Simulation summary

tetragonal Al1 Au1 Se4 Sn1 in No. 82 by r2SCAN → Debye temperature ΘD from the average sound velocity 170.1 K
hexagonal Bi1 Pb1 Rb1 in No. 186, on the lattice of RbSnBi by N12 → VRH shear modulus G 9.87 GPa, Hill-averaged Young's modulus 25.36 GPa, C11 35.20 GPa, C12 16.65 GPa, C13 12.35 GPa, C33 26.13 GPa
monoclinic Cd1 Mg1 Pb1 Sn1 Te4 in No. 10 by HSE06 → calculated band-gap energy 0.00 eV
SrPdAs2O6 in R3m by PBEsol → formation energy per atom -1.26 eV/atom
rhombohedral Al3 In4 N7 in No. 160 by r2SCAN → mean atomic volume 10.7 A^3/atom
tetragonal Ge2 La1 Ni1 Ru1 in No. 129 by r2SCAN → formation energy per atom -0.72 eV/atom
MnPd6In in Cmmm by PBEsol → density of states within about 0.4 eV of the Fermi energy 0.788 states/eV per atom, spin polarization P close to the Fermi level 6.82 %, highest spin moment of any atom 3.906 μB, ΔE relative to the I4mm configuration 3.095 meV/atom
SeS in P1, at 6 GPa by HSE06+D3 → a-axis length 3.879 angstrom, b 3.926 angstrom, lattice parameter c 9.362 angstrom, mass per unit volume 4.422 g cm⁻³, average nearest-neighbour interatomic distance 2.157 angstrom, minimum distance from Se to its nearest neighbors 2.216 angstrom; vs measured: SeS (phase not stated) at ambient pressure: density 3.06 g/cm³ (273 K)